Task: estimate the DD-PBE0 on HSE06 geometries result for a manganese–indium defect pair (Mn_Ga–In_Ga) in wurtzite GaN (P6₃mc) (charge +1, spin 3/2, about C1 symmetry, nucleus: Ga with 4 N at 1.93 to 2.01 Å, 3.18 Å from the atom with the most spin).
Answer: ⁶⁹Ga quadrupolar coupling constant CQ 17.6 MHz and Voronoi atomic spin population ρ 0.007 electrons

Q: What does hybrid DFT (HSE06) give for a silicon–magnesium defect pair (Si_Ga–Mg_Ga) in monoclinic Ga₂O₃ (charge +1, spin 1/2, on the Ga site with 4 O at a mean 1.84 Å and the Ga site with 6 O at a mean 2.00 Å, about C1 symmetry, nucleus: Ga with 4 O at 1.83 to 1.87 Å, 4.36 Å from the atom with the most spin) (remark: the sign means little, as η is near 1)?
A: The ⁶⁹Ga quadrupolar coupling constant CQ is 17.1 MHz and the quadrupolar asymmetry parameter ηQ is 0.96.

Q: What does DD-PBE0 on HSE06 geometries give for Ga on Si's site next to Mg on Si's site in 4H-SiC (P63mc) (4H polytype, charge -1, spin 1, on the hexagonal site of Si and the quasi-cubic site of Si, about C1 symmetry, nucleus: Ga with 4 C at 1.98 to 1.99 Å, part of the defect, 1.98 Å from the atom with the most spin) (remark: the ground state is unsure)?
A: The ⁶⁹Ga quadrupolar coupling constant CQ is 7.42 MHz and the Voronoi atomic spin population ρ is 0.005 electrons.